{"compound": "ZnSr₂SiS₅", "space_group": "Pbca", "method": "DFT-r2SCAN", "atomic volume [A^3/atom]": 23.1}
{"compound": "InTi2RuO5", "space_group": "Pmma", "method": "r2SCAN+U", "atomic volume [A^3/atom]": 13.4}
{"compound": "TiInYO₅", "space_group": "C2/c", "method": "DFT-r2SCAN", "atomic volume [A^3/atom]": 12.3}
{"compound": "ZrAl₄Mg₂SiN₈", "space_group": "Pm", "method": "DFT-r2SCAN", "atomic volume [A^3/atom]": 11.3}